bare RuO2(110), ordered monolayer of the sulfonic acid C8H18O3S (R-SO3H → RSO3* + H*, R = octyl, H* on a surface anion), 3.4 molecules per nm², 2 per cell by rev-vdW-DF2 (remark: r2SCAN+rVV10's magnetism here may be an artefact; without spin, though the layer may be magnetic) => count of tail torsion angles in the gauche state 0 per cell, mean number of adsorbate–substrate bonds 1.5 per molecule, mean d(O_mol–Ru_surf) 2.08 angstrom
clean W(110), ordered monolayer of the carboxylic acid C13H23F3O2 (R-COOH → RCOO* + ½ H2, R = 12,12,12-trifluorododecyl), packing density 3.54 molecules/nm², 1 per supercell by rev-vdW-DF2 (remark: a carboxylate has bent over, and binds through its carbon too) => count of tail torsion angles in the gauche state 0 per cell, mean number of adsorbate–substrate bonds 6 per molecule, mean d(O_mol–W_surf) 2.18 angstrom, mean d(C_mol–W_surf) 2.47 angstrom
pristine (110) face of NiAl, ordered monolayer of the phosphonic acid C11H25O4P (R-PO(OH)2 → RPO3H* + ½ H2, R = 11-hydroxyundecyl), packing density 4.33 molecules/nm², 1 per supercell by rev-vdW-DF2 => count of tail torsion angles in the gauche state 0 per cell, mean number of adsorbate–substrate bonds 2 per molecule, mean d(O_mol–Al_surf) 1.90 angstrom
clean rutile TiO2(110) slab, ordered monolayer of the carboxylic acid C13H26O2 (R-COOH → RCOO* + H*, R = dodecyl, H* on a surface anion), packing density 2.61 molecules/nm², 1 per supercell by rev-vdW-DF2 (remark: sensitive to the slab's thickness) => count of tail torsion angles in the gauche state 0 per cell, mean number of adsorbate–substrate bonds 2 per molecule, mean d(O_mol–Ti_surf) 2.07 angstrom
bare Ag(111), ordered monolayer of the alcohol C8H18O (R-OH → RO* + ½ H2, R = octyl), 4.63 molecules per nm², 1 per cell by rev-vdW-DF2 => count of tail torsion angles in the gauche state 0 per cell, mean number of adsorbate–substrate bonds 3 per molecule, mean d(O_mol–Ag_surf) 2.31 angstrom
bare Au(111), ordered monolayer of the phosphonic acid C12H24F3O3P (R-PO(OH)2 → RPO3H* + ½ H2, R = 12,12,12-trifluorododecyl), 4.58 molecules per nm², 1 per cell by rev-vdW-DF2 (remark: without the herringbone reconstruction) => count of tail torsion angles in the gauche state 0 per cell, mean number of adsorbate–substrate bonds 2 per molecule, mean d(O_mol–Au_surf) 2.28 angstrom
clean Ru(0001), ordered monolayer of the alkyne C12H5F17 (R-C≡CH → RCC* + ½ H2, R = 1H,1H,2H,2H-perfluorodecyl), packing density 2.27 molecules/nm², 1 per supercell by rev-vdW-DF2 => count of tail torsion angles in the gauche state 0 per cell, mean number of adsorbate–substrate bonds 6 per molecule, mean d(C_mol–Ru_surf) 2.17 angstrom
hydroxylated wurtzite ZnO(0001), with 5.6 bridging OH per nm², ordered monolayer of the silanetriol C18H40O3Si (O-H* + R-Si(OH)3 → O-Si(OH)2R* + H2O, R = octadecyl), packing density 3.7 molecules/nm², 2 per supercell by rev-vdW-DF2 (remark: the polar slab has an unscreened field; the silanes aren't cross-linked; protons moved, so the layer isn't quite the equation's product; includes a rearrangement of the surface) => count of tail torsion angles in the gauche state 0 per cell, mean number of adsorbate–substrate bonds 2.5 per molecule, mean d(Si_mol–O_surf) 1.65 angstrom, mean d(O_mol–Zn_surf) 2.03 angstrom
pristine (100) face of TiC, ordered monolayer of the thiol C18H38S (R-SH → RS* + ½ H2, R = octadecyl), packing density 3.57 molecules/nm², 1 per supercell by rev-vdW-DF2 => count of tail torsion angles in the gauche state 0 per cell, mean number of adsorbate–substrate bonds 3 per molecule, distance from the adsorbed molecule's S to the surface C it is bonded to 1.81 angstrom, mean d(S_mol–Ti_surf) 2.53 angstrom